Calculated properties

monoclinic zirconia [No. 14], gallium atom occupying a zirconium lattice site, charge +1, spin 1, about C1 symmetry, nucleus: O with 3 Zr at 2.03 to 2.18 Å, 2.89 Å from the atom with the most spin; HSE (remark: a lower, rearranged state exists); principal component of A(¹⁷O) with the smallest absolute value: 0.00 MHz; intermediate-magnitude principal value of the ¹⁷O hyperfine tensor: 0.16 MHz; largest-magnitude principal value of the ¹⁷O hyperfine tensor: -7.09 MHz; core-polarisation term of the isotropic ¹⁷O HFCC: 1.92 MHz
monoclinic HfO2 [P21/c], Sn on Hf's site next to interstitial O, charge -1, spin 1/2, about C1 symmetry, nucleus: O with 1 O at 2.04 Å and 3 Hf at 2.08 to 2.20 Å, 2.04 Å from the atom with the most spin; HSE (remark: this charge is never the stable one); principal component of A(¹⁷O) with the smallest absolute value: 10.3 MHz; intermediate-magnitude principal value of the ¹⁷O hyperfine tensor: 10.9 MHz; largest-magnitude principal value of the ¹⁷O hyperfine tensor: -181 MHz; core-polarisation term of the isotropic ¹⁷O HFCC: 55.3 MHz